formula  system  theory  remark  result
Pca2₁ HfO2 with 3.12% Ce on the cation sites  zero stress, one Hf31CeO64 special quasirandom structure (SQS)  r²SCAN+rVV10  not checked against measurements  average high-frequency dielectric constant ε∞ 4.81
AlH3F(ads) + TiF3(ads) → TiHF3(ads) + AlH2F(ads) on Al-terminated γ-TiAl(110)  -  rev-vdW-DF2  this method missed its lab check; a bond is so stretched that an adsorbate may be little more than its pieces; the barrier may be far too high, as the path may not begin at the reactant's lowest pose; the path may not begin at the reactant's pose  transition-state energy relative to the separately adsorbed reactants 0.69 eV
oxidative attack of aqueous H2O2, together with HF, on the Ge–Si bond of the SiGe model cluster GeH2(SiH3)-SiH3  3 extra explicit H2O, preassociated etchant at 1 mol/L, concerted oxidation  ωB97M-V/C-PCM//B3LYP-D4  this method missed its lab check; ωB97M-V's barriers for Ge and SiGe are far above those from measured etch rates  ΔG‡(25 °C, largest rise from reactants or any earlier minimum) 127.5 kJ mol⁻¹; base-10 logarithm of the per-bond Eyring rate in s⁻¹ at 25 °C and a pre-associated etchant concentration of 1 mol L⁻¹ -9.5
the gas-phase reaction MgCl(NEt2) → MgCl + NEt2  -  ωB97M(2)//PBE0-D3(BJ)  not checked against measurements  DH_298 (bond dissociation enthalpy) 286.3 kJ mol⁻¹
gallium zinc oxide (amorphous, 1 Ga per 1 Zn)  Ga atom (with a share of the trapped electrons; neighbours O at 1.86, 1.87 and 1.88 Å; nearest metal Ga at 2.51 Å; 1.59 Å from the defect) at an O vacancy (charge 0; the missing O was bonded to 2 Ga and 2 Zn; nearest metals Ga at 1.4 Å, Ga at 1.6 Å, Zn at 2.3 Å, Zn at 2.8 Å and Zn at 2.9 Å)  LAK on r²SCAN geometries  such values missed their lab check; a learned potential made the glass  gallium-71 quadrupolar coupling C_Q 16.9 MHz; quadrupolar asymmetry parameter ηQ 0.83
Ga-substituted wurtzite Al0.75Sc0.25N (16.7% cation-site substitution)  (0001) epitaxial film, +3% biaxial strain, alloy modeled by one Al28Sc12Ga8N48 SQS  r²SCAN+rVV10  not checked against measurements  static dielectric constant perpendicular to c at fixed strain 9.93; κ33 (static, fixed strain) 14.06
gas-phase ion-pair formation e⁻ + MoO2Cl2(NMe3) → MoOCl2(NMe3)⁺ + O⁻ + e⁻  -  ωB97M-V//ωB97X-D3(BJ)  not checked against measurements  reaction threshold energy from thermochemistry at 0 K 10.96 eV
otherwise clean, siloxane-terminated (0001) surface of α-quartz SiO2 at an adsorbed HF coverage of 4.9 nm⁻²  reaction HF(g) → HF(surface, split or whole), A = 1.44 nm² per surface cell  HSE06//r²SCAN+rVV10  not checked against measurements; a rebuilt layer, which a real surface needn't reach  average reaction energy from zero to this coverage -1.20 eV; mean reaction energy between 3.5 nm⁻² and this coverage -1.43 eV
H2O on hydroxylated bixbyite Y2O3(111) with 3.1 bridging OH per nm²  coverage 0.52 per nm², reacted: split into OH (on Y) and H (on O), 1 O-H bond opened  RPBE-D3//r²SCAN+rVV10  not checked against measurements; other products may be lower  E_ads for reactive adsorption from the gas phase (negative if exothermic) -0.84 eV
In2O3 in the amorphous phase  O atom (bonded to 3 In; 3.37 Å from the defect) at an O vacancy holding two H (charge 0; as two H on metals; the missing O was bonded to 4 In; nearest metals In at 2.0 Å, In at 2.1 Å, In at 2.9 Å, In at 3.2 Å and In at 3.6 Å)  r²SCAN  not checked against measurements; a learned potential made the glass; the structure isn't a minimum in HSE06; with the core hole its sign may differ  O 1s BE shift (initial state only) vs. mean O BE of the defect-free film -0.25 eV; O 1s binding energy shift in the initial-state approximation, relative to the same atom without the defect 0.24 eV
amorphous InGaZnO_x (In/Ga/Zn molar ratio 4/1/1)  O atom (bonded to 2 In and 2 Zn; 3.15 Å from the defect) at an O vacancy (charge +2; the missing O was bonded to 3 In and 1 Zn; nearest metals In at 2.4 Å, In at 2.4 Å, In at 2.5 Å, Zn at 2.5 Å and Zn at 3.2 Å)  HSE06 on r²SCAN geometries  such values missed their lab check; a learned potential made the glass; the sign means little, as η is near 1  ¹⁷O quadrupole coupling C_Q (eQV_zz/h) 3.02 MHz
a 3-atom Ta cluster on monolayer WSe2  lowest form found, unreacted with the surface  r²SCAN+rVV10  this method missed its lab check  excess energy per atom relative to the bulk metal 4.07 eV; binding energy per atom relative to free atoms (positive = bound) 4.24 eV